First-principles data

Calculations on the point defect H(i) in zinc-blende InP (F-43m) (trigonal C_3v center, charge q = +1) with RPBE at r2SCAN's lattice (remark: further local modes may be missing) yield a bond length H-P (at the defect, 64-site cell, one k-point) of 1.426 Å.